First-principles data

r2SCAN+rVV10 gives wurtzite Al0.67Sc0.33N with Si on 8.33% of the cation sites and C on 8.33% of the anion sites (stress-free, one quasi-random Al28Sc16Si4C4N44 cell) a mean bond length at Si sites of 1.820 Å. HSE06 predicts that a substitutional Be impurity at the Ga site paired with a substitutional Cd impurity at the Ga site in GaN (gallium(III) nitride) (ground-state structure at each charge state q) (remark: the pair may not be bound; not checked against measurements) has a formation energy change ΔE_form at the VBM for defect charge -2 and a -1.5% hydrostatic change in cell volume of 39 meV, a formation energy change ΔE_form at the VBM for defect charge -2 and a +1.5% hydrostatic change in cell volume of -45 meV, a formation energy at -2% (001) biaxial strain relative to the unstrained crystal, charge state -2, Fermi level at the valence band maximum of -70 meV, a formation energy at +2% (001) biaxial strain relative to the unstrained crystal, charge state -2, Fermi level at the valence band maximum of -286 meV, a formation energy at -1% strain under [100] uniaxial stress relative to the unstrained crystal, charge state -2, energetically most favourable orientation, Fermi level at the valence band maximum of -88 meV and a formation energy at +1% strain under [100] uniaxial stress relative to the unstrained crystal, charge state -2, energetically most favourable orientation, Fermi level at the valence band maximum of -76 meV. optB86b-vdW on r2SCAN geometries predicts that Ga impurity in RuAl (ruthenium monoaluminide) (space group Pm-3m) (Δμ_i ≤ 0 and vacancy E_f ≥ 0 as the only bounds on the rich limits, no limits from other compounds) (remark: the same calculation in r2SCAN missed its lab check; this route is in doubt) has a Q (V_Ru mechanism, equilibrium, Ru-rich, from the most stable site) of 4.81 eV, an equilibrium activation energy for diffusion by the Al vacancy mechanism, relative to its most stable site (Ru-rich limit) of 5.34 eV, an equilibrium activation energy for diffusion by the Ru vacancy mechanism, relative to its most stable site (Al-rich limit) of 2.54 eV and a Q (V_Al mechanism, equilibrium, Al-rich, from the most stable site) of 8.10 eV. HSE06 + transition-state theory with r2SCAN prefactors gives interstitial H in amorphous InGaZnO4 (mean over samples) (remark: a learned potential made the glass; the activation energy is too high, to judge by measurements) a log₁₀ D_eff (cm² s⁻¹) at 100 °C, accounting for trapping in charge state -1, with the Fermi level at the conduction-band minimum of -18.3 and a log₁₀ D_eff (cm² s⁻¹) at 200 °C, accounting for trapping in charge state -1, with the Fermi level at the conduction-band minimum of -14.8.